First-principles data

Compound, Symmetry, Method, Result, observed
Hf5O2N5, No. 12, DFT (r2SCAN), bulk modulus B0 255 GPa, -
SnO (tin oxide), No. 31, hybrid DFT (HSE06), "calculated smallest direct band-gap energy Eg,dir 2.77 eV", SnO (P4/nmm): smallest direct gap 2.5 eV